Simulation summary

[r²SCAN] HfGeSi in P2, #3, under an applied pressure of 8 GPa (remark: doubtful: the result may have an error that comes from the set-up or the analysis): mean first-shell distance ⟨R⟩ for the Hf site = 2.840 Å
[GGA-PBE] Hf4N4SO in Cm, #8: mean first-shell distance ⟨R⟩ for the Hf site = 2.033 Å
[r²SCAN] WHf3Ge3Si5 in P2, #3: mean first-shell distance ⟨R⟩ for the Hf site = 2.909 Å